| Compound | Case | Theory | Remark | Silicon–oxygen bond length [angstrom] | d_min(Si–C) [angstrom] | Longest Si–C bond [angstrom] | z − z(top heavy atom of the adsorbate-free surface) [angstrom] |
|---|---|---|---|---|---|---|---|
| uncovered, distorted (100) face of TaN in its cubic phase | Si atom (bonded to O and 3 C) of intact adsorbed SiMe3(OMe), coverage 0.65 per nm² | r2SCAN+rVV10 | the thin slab distorts; the surface is metastable, as it has a lower form; at best metastable, as a reacted form is lower | 1.71 | 1.86 | 1.87 | 2.8 |